Simulation summary

Task: estimate the LAK on r²SCAN geometries result for an In atom (bonded to 6 O; 3.85 Å from the defect) at interstitial H (charge -1; as a hydroxyl; nearest metals Zn at 2.4 Å, Ga at 2.5 Å, In at 2.7 Å, In at 2.7 Å and In at 2.7 Å) in a-In–Ga–Zn–O with cation ratio In:Ga:Zn = 2:1:3 (remark: such values missed their lab check, which had only other elements; a learned potential made the glass; metals trap two of the electrons, and in HSE06 such forms are almost never as stable as charge +1; includes a lasting rearrangement of the glass; the sign means little, as η is near 1).
Answer: quadrupole coupling C_Q of ¹¹⁵In 181 MHz

Q: What does optB88-vdW//rev-vdW-DF2 give for SiCl3OC(CH3)(CHC(CH3)(O)) adsorbed on Si-terminated PtSi(011) (axes b < a < c) (remark: the same calculation in rev-vdW-DF2 missed its lab check on binding energies; a lower, chelated state may have been missed)?
A: The harmonic free energy of adsorption at 10 Pa (200 °C) is -1.19 eV, the harmonic free energy of adsorption at 10 Pa (300 °C) is -0.88 eV and the harmonic free energy of adsorption at 10 Pa (400 °C) is -0.58 eV.

Task: estimate the rev-vdW-DF2 result for the reaction Ir(EtCp)(cod)* + O* → Ir(cod)* + cyclo[C(CH2CH3)(O)CHCHCHCH]* on Ir(111) (cod: 1,5-cyclooctadiene) (remark: this method missed its lab check; DFT didn't follow the whole path).
Answer: activation barrier from the separately adsorbed reactants 0.53 eV

Q: What does LAK + Landauer transport give for S at the Σ11 (113)[1-10] symmetric tilt grain boundary in fcc Rh (interstitial, 8.35 solute atoms per nm²) (remark: the same calculation in r2SCAN missed its lab check on pure metals' clean boundaries; the solute changed the boundary's structure; may not be converged)?
A: The specific resistance added to the clean boundary's is 0.322 fΩ m², the specific resistance is 0.508 fΩ m², the mean electron reflection probability is 54.8 % and the Landauer conductance per area is 1.078 ×10¹⁵ S/m².

Q: What does r2SCAN give for substitutional N on the O site in amorphous In-Ga-O (In:Ga = 1:1) (mean over sites) (remark: a learned potential made the glass; not checked against measurements, and a related check on crystals missed; the RPA puts such levels lower in energy)?
A: The transition level below conduction band (+1/-1) is 0.58 eV.

Q: What does rev-vdW-DF2 give for SiBr4/TiN(100), clean surface (coverage 0.86 per nm², intact) (remark: the same calculation in r2SCAN+rVV10 missed its lab check; partly dissociated, with a bond stretched by over 18%; at best metastable, as a reacted form is lower in r2SCAN+rVV10)?
A: The adsorption energy (negative if bound) is -2.47 eV.

Task: estimate the HISS result for a vacancy of Zn in InGaZnO4 (space group P2/m) (with its cations ordered, net spin 1 μB at charge -1 and 0 μB at charge -2) (remark: one charge is never the lowest (negative U)).
Answer: mass-weighted displacement ΔQ between the charge states (-1/-2) 2.84 amu^½ Å and largest displacement of an atom between the charge states (-1/-2) 0.12 Å

Task: estimate the rev-vdW-DF2 result for the Langmuir–Hinshelwood step cyclo[C(CC)CHCHCHCHCH](a) + O(a) → cyclo[C(CC)CCHCHCHCH](a) + OH(a) over Ru(10-15).
Answer: C-H distance in the transition state (breaking bond) 1.47 Å, H-O distance in the transition state (forming bond) 1.24 Å, magnitude of the transition state's imaginary frequency (rigid slab) 1578 cm-1, net Bader charge on the adsorbate in the transition state -1.80 e and zero-point correction to the forward barrier -0.17 eV